transition-state theory on optB88-vdW//r2SCAN+rVV10 (no better than guessing on published processes) predicts that the initial uptake of Mo(CO)6 after the inhibitor methanesulfonic acid (100 Pa; a layer with a one-molecule gap in each cell wherever it stays) on bare Mo(110) surface versus an amorphous Si3N4 surface with 4.3 NH2 per nm² and 4.3 NH per nm² (precursor pressure of 10 Pa) (remark: r2SCAN+rVV10 missed its lab check on sticking probabilities; first steps on ideal surfaces, not a film's selectivity; one patch of a glass that a learned potential made; the slab has a lower form; this approach missed its lab check on selectivity; uptake on Mo(110) may be too low; uptake on Si3N4 may be too high) has a log10(R_Mo(110)/R_Si3N4) for uptake at 350 °C of -1.1.